1. theta-Al2O3 (C2/m), -1% biaxial strain in the (001) plane: revPBE+D3(BJ) hole effective mass m$_{h}$* harmonically averaged over directions 3.782 m_e, strain energy 2.184 meV/atom, avg. in-plane stress (+ = tension) -3.781 GPa
2. InGaAl2Sb4 (P-4m2): PET-MAD-S 1.6 (machine-learned potential) lowest optical phonon frequency at Γ (imaginary shown as negative) 41.85 cm⁻¹
3. Rb2Pd3Te4 (Fddd): rev-vdW-DF2 CBM effective mass 0.47 m_e
4. InAlMgO$_{4}$ (R3m): SevenNet-0 (machine-learned potential) E$_{form}$ -2.43 eV/atom
5. hcp scandium (P6$_{3}$/mmc): PBE product of resistivity and electron mean free path along the c direction 5.241 10⁻¹⁶ Ω m²
6. titanium tetrachloride (P2/c): PBE+D3(BJ) (remark: without LO-TO splitting) highest phonon wavenumber at q = 0 (without LO–TO splitting) 442 cm⁻¹
7. SnGeSi$_{2}$O$_{8}$ (Pmmm), +0.75% shear, axes [100] and [001]: rigid-ion Morse (force field) strain energy 0.161 meV/atom, shear stress σ$_{s}$ 0.725 GPa
8. LiBS2 (R3m), at 4 GPa: PBE CBM effective mass 0.46 m_e
9. CuAu-ordered InGaSb$_{2}$ (P$\bar{4}$m2): PBE+D3(BJ) atomic volume 32.2 Å3/atom
10. CdSiSeTe$_{2}$ (R3m), -1.2% biaxial strain parallel to (0001): rVV10 strain energy 2.028 meV/atom, avg. in-plane stress (+ = tension) -1.087 GPa
11. Mg3Zn5O8 (Cm): PBE atomic volume 12.9 Å3/atom
12. GeSi$_{7}$ (Pm), uniaxially strained by +2.4% along [001], zero transverse strain: r²SCAN calculated band gap E$_{g}$ 0.32 eV
13. NaPt$_{2}$S$_{3}$ (R$\bar{3}$m): PBEsol theoretical density 6.939 g/cm^3, nearest-neighbor distance averaged over all atoms 2.444 angstrom, lattice parameter a 7.053 angstrom, lattice constant c 16.98 angstrom, mean distance between the sodium site and the 6 closest atoms 3.050 angstrom
14. PbSiSb$_{2}$ (P3m1): PBEsol mean density of states in a window of roughly ±0.2 eV centred on E$_{F}$ 0.240 states/eV per atom
15. CaMoO$_{2}$S (P4/mmm): MACE-MPA-0 (machine-learned potential) (remark: without LO-TO splitting) highest phonon wavenumber at q = 0 (without LO–TO splitting) 443 cm⁻¹
16. W$_{2}$GeSiTe$_{8}$ (Pmmm): PET-OMAD-S (machine-learned potential) lowest optical phonon frequency at Γ (imaginary shown as negative) -61.28 cm⁻¹
17. Mn3O4 (Fdd2), -0.8% uniaxial strain along [001]: optB88-vdW highest spin magnetic moment among all atomic sites 4.163 μ_B; vs expt.: unstrained Mn3O4 (hausmannite, I41/amd): ordered moment = 3.05 μB (for Mn, 29 K, octahedral B site)
18. ZrTiO4 (Cmmm), +0.8% biaxial strain in the (100) plane: PBE lattice parameter a 6.683 angstrom, unit cell dimension b 6.833 angstrom, lattice constant c 3.158 angstrom, theoretical density 4.677 g/cm^3, nearest-neighbor distance averaged over all atoms 2.011 angstrom, d$_{min}$(Ti–first shell) 1.974 angstrom; vs expt.: unstrained ZrTiO4 (orthorhombic, Pbcn): density = 5.15 g/cm³ (theoretical density from unit cell)
19. HfTaAlC (P$\bar{3}$m1): PBEsol theoretical density 10.91 g/cm^3, nearest-neighbor distance averaged over all atoms 2.368 angstrom, lattice parameter a 3.157 angstrom, lattice constant c 14.05 angstrom, mean distance between the hafnium site and the 3 closest atoms 2.220 angstrom
20. WMoS$_{4}$ (C2/m): PBE+D3(BJ) atomic volume 17.4 Å3/atom
21. PbGe2C (R3m), -0.8% biaxial strain in the (11-20) plane: PBEsol mean density of states in a window of roughly ±0.2 eV centred on E$_{F}$ 0.102 states/eV per atom, strain energy 1.396 meV/atom, avg. in-plane stress (+ = tension) -1.290 GPa
22. manganese sulfide (P6$_{3}$/mmc), uniaxial [0001] strain of -3.6%: WC highest spin magnetic moment among all atomic sites 3.848 μ_B; vs expt.: unstrained MnS (α, Fm-3m): ordered moment = 5 μB (for Mn, 4.2 K)
23. ScSbSeTe$_{2}$, freestanding sheet, uniaxial strain of +0.5% parallel to the shortest primitive vector: HSE06 (remark: doubtful) conduction band minimum below the vacuum level 4.98 eV
24. Sn$_{3}$Ge$_{3}$N$_{8}$ (Pm): PBE CBM effective mass 0.17 m_e